DFT results

Within ωB97X-D3(BJ), gaseous C(OH) (name: hydroxocarbon) is found to have a distance between the carbon and oxygen atoms of 1.273 Å.